First-principles data

According to r2SCAN, Pd₂ZnSi (101) [#4] has a surface energy of 1.26 J/m².

According to r²SCAN+rVV10, ordered Hg₀.₈Cd₀.₂Se (001) [#119] has a surface energy of 0.26 J/m².

At the r²SCAN+rVV10 level, the (01-12) surface of Li3Y5Te8 [R-3m] shows a surface energy of 0.51 J/m².

At the r2SCAN level, BaCuGe (010) [#12] shows a surface energy of 0.65 J/m².

At the r2SCAN level, NaGe (120) [#88] shows a surface energy of 0.41 J/m².

According to r2SCAN, Na₇GdBe₈GaO₄(AsO₄)₇ (110) [#5] has a surface energy of 0.75 J/m².

At the r2SCAN level, Ca₂Al₆O₁₁ (001) [#58] (remark: may be polar) shows a surface energy of 1.77 J/m².

According to r2SCAN, BiAlO₃ (011) [#26] has a surface energy of 1.07 J/m².

According to r2SCAN, the (01-12) surface of SrCa2PSI [P3m1] has a surface energy of 0.45 J/m².

According to r2SCAN, the (0001) surface of Ga16Al15Si2As31 [R3m] (remark: may be polar) has a surface energy of 0.93 J/m².

According to r2SCAN, VCoB₃ (170) [#63] (no spin) has a surface energy of 2.88 J/m².

According to r2SCAN, the (114) surface of NiB [I41/amd] (no spin) has a surface energy of 1.87 J/m².

At the r2SCAN level, LiMg₄RhF₁₂ (112) [#109] (remark: may be polar) shows a surface energy of 0.98 J/m².

At the r2SCAN level, Si₅O₄N₄ (010) [#26] shows a surface energy of 1.75 J/m².

According to r2SCAN, the (201) surface of LuNiGe [Pnma] (no spin) has a surface energy of 1.60 J/m².

At the PBEsol level, ordered Co₃Ir₂ZnGa₃.₅Al₀.₅ (11-1) [#12] shows a surface energy of 2.10 J/m².

According to r2SCAN, YSc₃C₃ (10-10) [#161] (remark: may be polar) has a surface energy of 1.71 J/m².

According to r2SCAN, Sn₅O₆ (701) [#15] has a surface energy of 0.47 J/m².

At the r2SCAN level, BaTiO₃ (11-20) [#194] shows a surface energy of 0.93 J/m².

At the r2SCAN level, BaMg₂Si₂ (103) [#139] shows a surface energy of 0.67 J/m².

At the r2SCAN level, MgZn₂O₃ (001) [#71] shows a surface energy of 0.92 J/m².

At the r2SCAN level, hexagonal Ta₂N (20-21) [#162] shows a surface energy of 2.95 J/m².

At the r2SCAN level, Ba₂Zr₅N₈ (010) [#8] shows a surface energy of 1.75 J/m².

At the r2SCAN level, CoRhZnTe (001) [#115] shows a surface energy of 0.08 J/m².